First-principles data

Calculations on monoclinic Cu2Al2Si3P7 (C2) (temperature: 1200) with PET-MAD, by classical dynamics at 300 K yield a linear thermal expansion at 300 K in dynamics under a universal potential of 6.5 10⁻⁶/K.
Calculations on cubic LiRh2P (Fm-3m) (temperature: 1600) with PET-MAD, by classical dynamics at 300 K yield a linear thermal expansion at 300 K in dynamics under a universal potential of 16.5 10⁻⁶/K.
Calculations on hexagonal YPtP (P-6m2) (temperature: 1600) with PET-MAD, by classical dynamics at 300 K yield a linear thermal expansion at 300 K in dynamics under a universal potential of 12.2 10⁻⁶/K.
Calculations on monoclinic Cs4Cu2PdS6 (C2/m) (temperature: 800) with PET-MAD, by classical dynamics at 300 K yield a linear thermal expansion at 300 K in dynamics under a universal potential of 26.0 10⁻⁶/K.